Computed values

r²SCAN gives the (100) facet of AlAuY (#62) (Y-terminated, with Al beneath) an outer atoms move out from slab middle (Y) of -0.29 Å.
r²SCAN predicts that the (010) facet of BiGdO₃ (#8) (Gd-terminated, with 2 O beneath) has an outer atoms move out from slab middle (Gd) of -0.24 Å.